Zr<sub>2</sub>CN (P4/mmm) by MS2 → density of states within about 0.4 eV of the Fermi level 0.249 states/eV per atom
W<sub>6</sub>C<sub>5</sub> (C2/m) by r²SCAN → density of states within about 0.4 eV of the Fermi level 0.315 states/eV per atom
Mg<sub>2</sub>PBr (P-6m2) by GGA-PBE → density of states within about 0.4 eV of the Fermi level 0.350 states/eV per atom
Co9S8 (Fm-3m), -1% biaxial strain in the (001) plane by GGA-PBEsol → density of states within about 0.4 eV of the Fermi level 0.387 states/eV per atom, energy relative to the unstrained cell 2.606 meV/atom, mean in-plane stress, positive in tension -3.076 GPa
La<sub>5</sub>Bi<sub>3</sub> (P6<sub>3</sub>/mcm) by GGA-PBEsol → density of states within about 0.4 eV of the Fermi level 1.036 states/eV per atom
Fe<sub>9</sub>PtPdNi (Amm2), ε<sub>biax</sub> = -1.5% in the (100) plane by GGA-PBEsol → density of states within about 0.4 eV of the Fermi level 1.178 states/eV per atom, spin polarisation near the Fermi level -33.86 %, largest spin moment on one atom 2.583 μB, mean in-plane stress, positive in tension -1.803 GPa
Mo6PbS8 (R-3) by AM05 (remark: doubtful: the average over energy may be far from the value at the Fermi level itself, and can even change the other way) → density of states within about 0.4 eV of the Fermi level 0.497 states/eV per atom
Ru5Co (P-3m1), -3% biaxial strain in the (0001) plane by GGA-PBE → density of states within about 0.4 eV of the Fermi level 0.963 states/eV per atom, spin polarisation near the Fermi level -2.61 %, largest spin moment on one atom 1.161 μB, energy relative to the unstrained cell 53.43 meV/atom, mean in-plane stress, positive in tension -22.34 GPa
Zr<sub>3</sub>TaS<sub>8</sub> (P2/m), at the lattice parameters of Zr<sub>3</sub>TaSe<sub>8</sub> by GGA-PBE (remark: doubtful: the average over energy may be far from the value at the Fermi level itself, and can even change the other way) → density of states within about 0.4 eV of the Fermi level 0.320 states/eV per atom
ordered Zn<sub>0.5</sub>Cd<sub>0.5</sub>Cu<sub>2</sub>O<sub>3</sub> (Cm) by GGA-PBEsol → density of states within about 0.4 eV of the Fermi level 0.364 states/eV per atom
ZrWAlC (P3m1), P3m1 order with 33% unlike pairs by GGA-PBEsol → density of states within about 0.4 eV of the Fermi level 0.450 states/eV per atom, energy relative to the P-6m2 order -18.55 meV/atom
ordered Ni<sub>2</sub>Ge<sub>0.75</sub>Si<sub>0.25</sub> (Pmm2), uniaxial strain ε = +1.5% along [010] by DFT-LDA → density of states within about 0.4 eV of the Fermi level 0.561 states/eV per atom
RuAg<sub>4</sub> (P-1) by DFT-LDA (remark: not the ground state) → density of states within about 0.4 eV of the Fermi level 0.893 states/eV per atom, largest spin moment on one atom 0.775 μB
SbB7N8 (Imm2) by PBE+D3(BJ) → density of states within about 0.4 eV of the Fermi level 0.138 states/eV per atom
Mn<sub>6</sub>Pt<sub>5</sub>Cu (Pmmm) by GGA-PBEsol → density of states within about 0.4 eV of the Fermi level 0.550 states/eV per atom, spin polarisation near the Fermi level -22.82 %, largest spin moment on one atom 3.968 μB
Hg<sub>2</sub>Sb<sub>2</sub>Te<sub>5</sub> (P-3m1), P-3m1 ordering, 43% unlike pairs by r²SCAN → density of states within about 0.4 eV of the Fermi level 0.397 states/eV per atom
PbSi<sub>2</sub>C<sub>2</sub>Sn (P3m1), uniaxial strain ε = -3.6% along [0001] by rSCAN → density of states within about 0.4 eV of the Fermi level 0.237 states/eV per atom
NbCoAl (Amm2) by GGA-PBEsol → density of states within about 0.4 eV of the Fermi level 0.946 states/eV per atom
Mo<sub>3</sub>SnS<sub>8</sub> (Pmm2), ε<sub>biax</sub> = +2.4% in the (010) plane by DFT-LDA (remark: doubtful: the average over energy may be far from the value at the Fermi level itself, and can even change the other way) → density of states within about 0.4 eV of the Fermi level 0.237 states/eV per atom
V<sub>3</sub>PdHg<sub>8</sub> (P4/mmm) by optB86b-vdW (remark: doubtful: the average over energy may be far from the value at the Fermi level itself, and can even change the other way) → density of states within about 0.4 eV of the Fermi level 0.754 states/eV per atom
Sn<sub>2</sub>Si<sub>6</sub>C<sub>7</sub>Ge (P3m1), ε<sub>biax</sub> = +2.4% in the (0001) plane by GGA-PBE → density of states within about 0.4 eV of the Fermi level 0.088 states/eV per atom, mean in-plane stress, positive in tension 6.960 GPa
TaNb<sub>5</sub>P<sub>6</sub> (P-6) by GGA-PBEsol (remark: doubtful) → density of states within about 0.4 eV of the Fermi level 0.407 states/eV per atom
Nb<sub>5</sub>MoC<sub>3</sub>B<sub>3</sub> (P3m1), at 2.5 GPa by MS2 → density of states within about 0.4 eV of the Fermi level 0.419 states/eV per atom
ordered NbS<sub>0.25</sub>Se<sub>1.75</sub> (P3m1) by rev-vdW-DF2 (remark: doubtful) → density of states within about 0.4 eV of the Fermi level 0.698 states/eV per atom
TaFeGe (P-62m), in the ferromagnetic phase by DFT-LDA → density of states within about 0.4 eV of the Fermi level 0.753 states/eV per atom, largest spin moment on one atom 0.000 μB
ordered NbReSe<sub>3.5</sub>Te<sub>0.5</sub> (Pm) by optB88-vdW → density of states within about 0.4 eV of the Fermi level 0.534 states/eV per atom
TiNb<sub>2</sub>Mo<sub>3</sub>N<sub>6</sub> (P3m1), shear strain of +6.75% between the [11-20] and [1-100] directions by GGA-PBEsol → density of states within about 0.4 eV of the Fermi level 0.408 states/eV per atom, energy relative to the unstrained cell 23.14 meV/atom, shear stress 11.33 GPa
TiIr<sub>3</sub>O<sub>8</sub> (C2/m), uniaxial strain ε = +3.6% along [010] by GGA-PBE → density of states within about 0.4 eV of the Fermi level 0.435 states/eV per atom, energy relative to the unstrained cell 15.62 meV/atom, uniaxial stress, positive in tension 13.06 GPa
ZrPt<sub>3</sub>Se<sub>8</sub> (P2/m), at 2 GPa by r2SCAN+rVV10 → density of states within about 0.4 eV of the Fermi level 0.224 states/eV per atom
NbW<sub>3</sub>S<sub>8</sub> (P-6m2), -3% biaxial strain in (0001), no Poisson relaxation by DFT-LDA → density of states within about 0.4 eV of the Fermi level 0.191 states/eV per atom, energy relative to the unstrained cell 32.22 meV/atom, mean in-plane stress, positive in tension -10.65 GPa
TaPt2Si3 (Pmc21), on the lattice of VPt2Si3 by DFT-LDA → density of states within about 0.4 eV of the Fermi level 0.262 states/eV per atom
MnGa<sub>6</sub> (Cmcm), at the lattice parameters of MnAl<sub>6</sub> by AM05 → density of states within about 0.4 eV of the Fermi level 0.321 states/eV per atom